DFT results

Crystal & Space group & Case & Method & Workfunction [eV] \\
\hline
SrAu$_2$AgGe(0 1 0) surface & Imm2 & 9.0 Å slab & HSE06 & 3.52 \\